Computed values

We ran HSE06 on TaRu5Al4 (P4/mmm, tetragonal) (remark: without LO-TO splitting) and found that its maximum zone-center phonon frequency (no LO-TO splitting) is 373 cm-1.

When HfAgInSn (Pmmm, orthorhombic) is calculated with OFR2, the average volume per atom is 20.2 A^3/atom.